First-principles data

When a Zn atom (with a share of the trapped electrons; neighbours O at 1.98, 2.04 and 2.05 Å; nearest metal Ga at 2.44 Å; 3.76 Å from the defect) at interstitial H (charge -1; as a hydroxyl; nearest metals Zn at 2.4 Å, In at 2.7 Å, In at 3.1 Å, Ga at 3.1 Å and Ga at 3.2 Å) in amorphous In-Ga-Zn oxide (In:Ga:Zn = 4:1:1) is calculated with HSE06 on r²SCAN geometries (remark: such values missed their lab check; a learned potential made the glass; it may ionize in a larger cell; metals trap two of the electrons, and in HSE06 such forms are almost never as stable as charge +1; includes a lasting rearrangement of the glass), the ⁶⁷Zn NMR quadrupolar coupling parameter C_Q is 17.2 MHz and the η$_Q$ is 0.35.

When a Zn atom (bonded to 5 O; 3.62 Å from the defect) at an O vacancy (charge 0; the missing O was bonded to 1 In and 2 Ga; nearest metals Ga at 1.6 Å, Ga at 1.6 Å, In at 2.9 Å, Ga at 3.1 Å and Zn at 3.1 Å) in amorphous InGaZnO_x (In/Ga/Zn molar ratio 1/2/1) is calculated with LAK on r²SCAN geometries (remark: such values missed their lab check; a learned potential made the glass), the ⁶⁷Zn NMR quadrupolar coupling parameter C_Q is -22.6 MHz.

We ran LAK on r²SCAN geometries on a Zn atom (bonded to 4 O at 1.90 to 1.97 Å) in a-InZnO (In:Zn = 1:5) (melt-quench model no. 6, without defects) (remark: such values missed their lab check; a learned potential made the glass) and found that its ⁶⁷Zn NMR quadrupolar coupling parameter C_Q is 21.2 MHz.

When a Zn atom (neighbours O at 1.94, 1.98 and 2.16 Å; H at 1.60 Å; nearest metal Zn at 2.86 Å; 1.6 Å from the defect) at an O vacancy with one H 2.8 Å away (charge -1; as H on metal; the missing O was bonded to 2 Ga and 2 Zn; the metals nearest to the vacant site are Ga at 1.5 Å, Ga at 1.6 Å, Zn at 2.5 Å, Zn at 2.8 Å and Ga at 3.6 Å) in low-density amorphous InGaZnO$_4$ (5.24 g/cm³) is calculated with HSE06 on r²SCAN geometries (remark: such values missed their lab check; a learned potential made the glass; metals trap two of the electrons, and in HSE06 such forms are almost never as stable as charge +1), the ⁶⁷Zn NMR quadrupolar coupling parameter C_Q is 27.8 MHz and the η$_Q$ is 0.75.

When a Zn atom (neighbours O at 2.05, 2.10, 2.10 and 2.23 Å; H at 1.70 Å; nearest metal Zn at 2.80 Å; 1.7 Å from the defect) at an O vacancy holding one H (charge -1; as H on metal; the missing O was bonded to 2 In and 1 Zn; nearest metals In at 1.4 Å, In at 2.0 Å, Zn at 3.1 Å, Zn at 3.2 Å and In at 3.7 Å) in a-InZnO (In:Zn = 2:1) is calculated with HSE06 on r²SCAN geometries (remark: such values missed their lab check; a learned potential made the glass; metals trap two of the electrons, and in HSE06 such forms are almost never as stable as charge +1; includes a lasting rearrangement of the glass; the sign means little, as η is near 1), the ⁶⁷Zn NMR quadrupolar coupling parameter C_Q is -9.7 MHz and the η$_Q$ is 0.94.

When a Zn atom (with a share of the trapped electrons; neighbours O at 1.99, 2.05 and 2.05 Å; nearest metal Zn at 2.51 Å; 4.37 Å from the defect) at interstitial H (charge -1; as a hydroxyl; nearest metals Zn at 2.5 Å, Ga at 2.5 Å, Zn at 2.5 Å, Ga at 2.7 Å and Zn at 3.0 Å) in amorphous InGaZnO_x (In/Ga/Zn molar ratio 1/3/6) is calculated with r2SCAN (remark: such values missed their lab check; a learned potential made the glass; metals trap two of the electrons, and in HSE06 such forms are almost never as stable as charge +1; includes a lasting rearrangement of the glass), the ⁶⁷Zn NMR quadrupolar coupling parameter C_Q is 6.9 MHz and the η$_Q$ is 0.42.

When a Zn atom (bonded to 5 O; 3.73 Å from the defect) at an O vacancy holding two H (charge 0; as two H on metals; the missing O was bonded to 2 Ga and 1 Zn; nearest metals Ga at 1.8 Å, Zn at 2.0 Å, Zn at 3.0 Å, Zn at 3.1 Å and Ga at 3.2 Å) in a-GaZnO (Ga:Zn = 1:1) is calculated with r2SCAN (remark: such values missed their lab check; a learned potential made the glass; includes a lasting rearrangement of the glass; the sign means little, as η is near 1), the ⁶⁷Zn NMR quadrupolar coupling parameter C_Q is 16.4 MHz and the η$_Q$ is 0.94.

We ran LAK on r²SCAN geometries on a Zn atom (bonded to 4 O; 3.69 Å from the defect) at an O vacancy (charge +2; the missing O was bonded to 2 In and 2 Zn; nearest metals Zn at 2.3 Å, Zn at 2.3 Å, In at 2.7 Å, In at 3.0 Å and Zn at 3.0 Å) in a-InZnO (In:Zn = 1:2) (remark: such values missed their lab check; a learned potential made the glass) and found that its ⁶⁷Zn NMR quadrupolar coupling parameter C_Q is 14.8 MHz.

We ran HSE06 on r²SCAN geometries on a Zn atom (bonded to 4 O; 2.44 Å from the defect) at two interstitial H from a split H2 (charge 0; as one H on metal and a hydroxyl; the metals nearest to either H are Zn at 1.6 Å, Zn at 2.3 Å, Zn at 2.4 Å, Zn at 2.4 Å and Zn at 2.6 Å) in a-InZnO (In:Zn = 1:3) (remark: such values missed their lab check; a learned potential made the glass) and found that its ⁶⁷Zn NMR quadrupolar coupling parameter C_Q is -14.6 MHz.

When a Zn atom (bonded to 4 O; 3.88 Å from the defect) (the higher in coupling of 2 such) at an O vacancy (charge 0; the missing O was bonded to 4 Zn; nearest metals Zn at 1.5 Å, Zn at 1.5 Å, Zn at 1.9 Å, Zn at 2.4 Å and Zn at 3.4 Å) in amorphous Ga-Zn oxide (Ga:Zn = 1:5) is calculated with r2SCAN (remark: such values missed their lab check; a learned potential made the glass), the ⁶⁷Zn NMR quadrupolar coupling parameter C_Q is 16.8 MHz and the η$_Q$ is 0.37.

When a Zn atom (bonded to 4 O; 3.82 Å from the defect) at an O vacancy (charge 0; the missing O was bonded to 2 Ga and 2 Zn; nearest metals Zn at 1.5 Å, Ga at 1.5 Å, Zn at 2.3 Å, Ga at 2.3 Å and Ga at 3.5 Å) in amorphous InGaZnO_x (In/Ga/Zn molar ratio 1/3/2) is calculated with LAK on r²SCAN geometries (remark: such values missed their lab check; a learned potential made the glass), the ⁶⁷Zn NMR quadrupolar coupling parameter C_Q is 39.1 MHz.

When a Zn atom (bonded to 4 O; 3.21 Å from the defect) at an O vacancy holding one H (charge -1; as H on metal; the missing O was bonded to 4 Zn; nearest metals Zn at 1.8 Å, Zn at 1.8 Å, Zn at 2.0 Å, Zn at 2.2 Å and Ga at 3.1 Å) in a-GaZnO (Ga:Zn = 1:2) is calculated with r2SCAN (remark: such values missed their lab check; a learned potential made the glass; it may ionize in a larger cell; metals trap two of the electrons, and in HSE06 such forms are almost never as stable as charge +1), the ⁶⁷Zn NMR quadrupolar coupling parameter C_Q is 30.1 MHz and the η$_Q$ is 0.37.

We ran r2SCAN on a Zn atom (bonded to 4 O; 3.72 Å from the defect) at interstitial H (charge -1; as H on metal; nearest metals In at 1.8 Å, In at 2.3 Å, In at 2.5 Å, In at 3.1 Å and In at 3.1 Å) in a-InZnO (In:Zn = 5:1) (remark: such values missed their lab check; a learned potential made the glass; usually not the lowest form at this charge; includes a lasting rearrangement of the glass) and found that its ⁶⁷Zn NMR quadrupolar coupling parameter C_Q is 18.2 MHz and its η$_Q$ is 0.88.

When a Zn atom (bonded to 4 O; 3.13 Å from the defect) at interstitial H (charge -1; as a hydroxyl; nearest metals In at 2.6 Å, In at 2.6 Å, Zn at 2.8 Å, In at 2.9 Å and Zn at 3.1 Å) in amorphous InGaZnO_x (In/Ga/Zn molar ratio 2/1/2) is calculated with HSE06 on r²SCAN geometries (remark: such values missed their lab check; a learned potential made the glass; it may ionize in a larger cell; metals trap two of the electrons, and in HSE06 such forms are almost never as stable as charge +1), the ⁶⁷Zn NMR quadrupolar coupling parameter C_Q is -26.9 MHz.

We ran r2SCAN on a Zn atom (bonded to 4 O; 3.95 Å from the defect) at interstitial H (charge -1; as a hydroxyl; nearest metals Zn at 2.4 Å, Zn at 2.5 Å, Ga at 2.5 Å, In at 2.8 Å and Ga at 3.0 Å) in amorphous InGaZnO_x (In/Ga/Zn molar ratio 2/1/3) (remark: such values missed their lab check; a learned potential made the glass; metals trap two of the electrons, and in HSE06 such forms are almost never as stable as charge +1; includes a lasting rearrangement of the glass) and found that its ⁶⁷Zn NMR quadrupolar coupling parameter C_Q is 18.7 MHz and its η$_Q$ is 0.57.

We ran r²SCAN with semicore states on a Zn atom (bonded to 4 O at 1.90 to 2.00 Å) in amorphous InGaZnO_x (In/Ga/Zn molar ratio 5/1/6) (melt-quench model no. 6, without defects) (remark: such values missed their lab check; a learned potential made the glass) and found that its ⁶⁷Zn NMR quadrupolar coupling parameter C_Q is -13.7 MHz.

When a Zn atom (neighbours O at 2.07, 2.10, 2.13 and 2.27 Å; H at 1.67 Å; nearest metal In at 2.80 Å; 1.67 Å from the defect) at an O vacancy with one H 4.2 Å away (charge -1; as H on metal; the missing O was bonded to 1 In and 3 Zn; the metals nearest to the vacant site are Ga at 1.5 Å, In at 1.8 Å, Zn at 2.5 Å, Zn at 2.6 Å and Zn at 3.3 Å) in amorphous InGaZnO_x (In/Ga/Zn molar ratio 1/1/4) is calculated with r2SCAN (remark: such values missed their lab check; a learned potential made the glass; metals trap two of the electrons, and in HSE06 such forms are almost never as stable as charge +1), the ⁶⁷Zn NMR quadrupolar coupling parameter C_Q is -16.9 MHz and the η$_Q$ is 0.77.

When a Zn atom (bonded to 4 O; 2.32 Å from the defect) at interstitial H (charge +1; as a hydroxyl; nearest metals Zn at 2.3 Å, Ga at 2.4 Å, Ga at 2.9 Å, Zn at 3.0 Å and Ga at 3.1 Å) in amorphous Ga-Zn oxide (Ga:Zn = 2:1) is calculated with LAK on r²SCAN geometries (remark: such values missed their lab check; a learned potential made the glass; includes a lasting rearrangement of the glass), the ⁶⁷Zn NMR quadrupolar coupling parameter C_Q is 10.6 MHz.

When a Zn atom (bonded to 5 O at 1.96 to 2.20 Å) in a-InZnO (In:Zn = 1:1) (melt-quench model no. 5, without defects) is calculated with LAK on r²SCAN geometries (remark: such values missed their lab check; a learned potential made the glass), the ⁶⁷Zn NMR quadrupolar coupling parameter C_Q is -15.7 MHz.

We ran HSE06 on r²SCAN geometries on a Zn atom (bonded to 4 O; 2.86 Å from the defect) at interstitial H (charge -1; as H on metal; nearest metals Ga at 1.6 Å, Zn at 2.4 Å, Ga at 2.8 Å, Zn at 2.9 Å and Ga at 3.0 Å) in amorphous InGaZnO_x (In/Ga/Zn molar ratio 1/4/1) (remark: such values missed their lab check; a learned potential made the glass; usually not the lowest form at this charge) and found that its ⁶⁷Zn NMR quadrupolar coupling parameter C_Q is 20.8 MHz.

We ran HSE06 on r²SCAN geometries on a Zn atom (neighbours O at 1.83, 1.91 and 2.05 Å; nearest metal Ga at 3.13 Å; 2.4 Å from the defect) at an O vacancy (charge +2; the missing O was bonded to 2 In, 1 Ga and 1 Zn; nearest metals In at 2.3 Å, In at 2.3 Å, Ga at 2.3 Å, Zn at 2.4 Å and Ga at 3.6 Å) in amorphous InGaZnO_x (In/Ga/Zn molar ratio 3/2/1) (remark: such values missed their lab check; a learned potential made the glass; includes a lasting rearrangement of the glass; the sign means little, as η is near 1) and found that its ⁶⁷Zn NMR quadrupolar coupling parameter C_Q is 49.1 MHz and its η$_Q$ is 0.93.

When a Zn atom (bonded to 4 O at 1.92 to 2.02 Å) in amorphous InGaZnO_x (In/Ga/Zn molar ratio 3/1/1) (melt-quench model no. 6, without defects) is calculated with r²SCAN with semicore states (remark: such values missed their lab check; a learned potential made the glass), the ⁶⁷Zn NMR quadrupolar coupling parameter C_Q is -14.3 MHz.

We ran LAK on r²SCAN geometries on a Zn atom (neighbours O at 1.88, 1.95, 2.00 and 2.07 Å; nearest metal Ga at 2.98 Å; 2.33 Å from the defect) at interstitial H (charge +1; as a hydroxyl; nearest metals Ga at 2.3 Å, Zn at 2.3 Å, Ga at 2.6 Å, Ga at 2.7 Å and Ga at 2.8 Å) in a-GaZnO (Ga:Zn = 5:1) (remark: such values missed their lab check; a learned potential made the glass; includes a lasting rearrangement of the glass) and found that its ⁶⁷Zn NMR quadrupolar coupling parameter C_Q is 25.8 MHz and its η$_Q$ is 0.60.

We ran HSE06 on r²SCAN geometries on a Zn atom (bonded to 4 O; 3.00 Å from the defect) at interstitial H (charge -1; as H on metal; nearest metals Ga at 1.6 Å, In at 2.0 Å, Zn at 3.0 Å, Ga at 3.1 Å and In at 3.5 Å) in amorphous InGaZnO_x (In/Ga/Zn molar ratio 2/3/1) (remark: such values missed their lab check; a learned potential made the glass; usually not the lowest form at this charge; includes a lasting rearrangement of the glass) and found that its ⁶⁷Zn NMR quadrupolar coupling parameter C_Q is 28.7 MHz.